With HSE06, we obtain for a pair made of substitutional La on the Zr site and an O monovacancy ($\mathrm{La_{Zr}}$–$\mathrm{V_{O}}$) in monoclinic ZrO$_{2}$ in P2$_{1}$/c (charge +2, spin 1/2, on the O site with 3 Zr at a mean 2.09 Å, about C1 symmetry, nucleus: Zr with 7 O at 2.07 to 2.22 Å, 4.37 Å from the atom with the most spin) (remark: the isotropic part is numerically unsure by about 3 MHz; the isotropic part lacks core polarization) a ⁹¹Zr hyperfine interaction tensor eigenvalue closest to zero of -2.93 MHz, a ⁹¹Zr hyperfine interaction tensor eigenvalue of second-largest magnitude of -3.10 MHz and a largest-magnitude principal value of the ⁹¹Zr hyperfine tensor of -6.15 MHz.